| crystal | functional | average volume per atom [A^3/atom] |
|---|---|---|
| perovskite CdCsF3 | PBE | 19.0 |